When an isolated system of one neutral argon atom and one neutral bismuth atom (lowest electronic state found, relative to the separate atoms) is calculated with scalar-relativistic CCSD(T) (remark: not checked against measurements), the interaction energy (0.9 Å apart) is 291.1 eV. We ran scalar-relativistic PBE0 on an isolated system of one neutral selenium atom and one neutral tungsten atom (lowest electronic state found, relative to the separate atoms) (remark: not checked against measurements) and found that its interaction energy (0.8 Å apart) is 506.6 eV and its interaction energy (0.9 Å apart) is 311.2 eV. We ran scalar-relativistic ωB97M-V on an isolated system of one neutral scandium atom and one neutral rubidium atom (lowest electronic state found, relative to the separate atoms) (remark: not checked against measurements) and found that its interaction energy (2 Å apart) is 4.202 eV, its interaction energy (2.2 Å apart) is 2.234 eV, its interaction energy (2.4 Å apart) is 1.250 eV, its interaction energy (2.6 Å apart) is 0.722 eV, its interaction energy (2.8 Å apart) is 0.419 eV and its interaction energy (3 Å apart) is 0.251 eV. When an isolated pair of neutral Ga and Tc atoms (lowest electronic state found, relative to the separate atoms) is calculated with scalar-relativistic ωB97M-V (remark: not checked against measurements), the interaction energy (2.2 Å apart) is -1.217 eV.